Computed values

## SnLa3N (R-3m)
r2SCAN results
average surface energy of the equilibrium crystal shape: 0.83 J m-2
fractional area of the dominant set of symmetry-equivalent faces on the Wulff polyhedron: 30 %
Wulff shape flatness: 1
equilibrium crystal shape (ECS) elongation: 1.19
particle sphericity from the Wulff construction: 0.95
formation energy of a 5 nm nanoparticle: -0.945 eV atom⁻¹

## Ca2Ba2RbH9 (R-3m)
HSE06 results
theoretical smallest direct gap: 4.26 eV